Simulation summary

According to LDA, LiCuH2 (P4/mmm) has a DOS within ~0.2 eV of E_F of 0.070 states/eV per atom.